Crystal, Case, Functional, Remark, Reactive adsorption energy from the gas (negative if exothermic) [eV]
AlMe3 adsorbed on bare anatase TiO2(001), "coverage 0.78 per nm², reacted: split into AlCH3 (on O) and 2 × CH3 (on Ti), 2 Al-C bonds opened", rev-vdW-DF2//r²SCAN+rVV10, "not checked against measurements; the real surface's reconstruction is left out; counts from the monomer, though the vapour can be largely dimers; other products may be lower", -3.51
"Cl2 adsorbed on Si(100)-(2×1) with one NH2 and one H per dimer, all NH2 on the same side of the row", "coverage 0.85 per nm², reacted: split into Cl (on Si) and Cl (unbound), 1 Cl-Cl bond opened", r²SCAN+rVV10, not checked against measurements; other products may be lower, -3.82
Ta(NtBu)(NEt2)3 adsorbed on amorphous HfO2 with 6.7 OH per nm², "coverage 0.42 per nm², reacted: TaC16H40N4 (with H from the surface, on O)", rev-vdW-DF2//r²SCAN+rVV10, "not checked against measurements; one small patch, and a learned potential made the glass; other products may be lower", -1.55
"AlMe3 adsorbed on Si0.5Ge0.5(100)-(2×1), with one Cl on each dimer atom", "coverage 0.82 per nm², reacted: split into AlC2H6Cl (with Cl from the surface, on Cl) and CH3 (on Si), 1 Al-C bond opened", rev-vdW-DF2//r²SCAN+rVV10, "not checked against measurements; one random arrangement of the alloy; counts from the monomer, though the vapour can be largely dimers; other products may be lower", -1.50
CoCp(CO)2 adsorbed on bare C54-TiSi2(001), "coverage 0.64 per nm², reacted: split into CoC5H5 (on Si and Ti), CO (on Ti) and CO (on Si and Ti), 2 Co-C bonds opened", r²SCAN+rVV10, "not checked against measurements; the thin slab distorts; the surface is metastable, as it has a lower form; other products may be lower", -3.56
Ta(NMe2)5 adsorbed on amorphous SiO2 with 4.1 OH per nm², "coverage 0.69 per nm², reacted: TaC10H31N5 (with H from the surface, on O)", ωB97M-V//r²SCAN+rVV10, "the same calculation in r2SCAN+rVV10 missed its lab check; one small patch, and a learned potential made the glass; the surface is metastable, as it has a lower form; other products may be lower", -2.34
"Br2/CoSi2(111), clean surface, Si-Co-Si trilayer termination", "coverage 0.91 per nm², reacted: split into 2 × Br (on Co and Si), 1 Br-Br bond opened", RPBE, not checked against measurements, -2.61
HfCp(NMe2)3 adsorbed on bare rutile SnO2(110), "coverage 0.78 per nm², reacted: split into HfC9H17N2 (on O) and C2H6N (on Sn), 1 Hf-N bond opened", HSE06-D3//r²SCAN+rVV10, not checked against measurements; depends on the slab's thickness; other products may be lower, -3.28